Calculated properties

AM05 predicts that TaVPt6 in Cmmm (remark: doubtful: it includes the strain energy of another functional's geometry) has a ΔE_mix vs. I4/mmm VPt3 and I4/mmm TaPt3 of 5.046 meV atom⁻¹.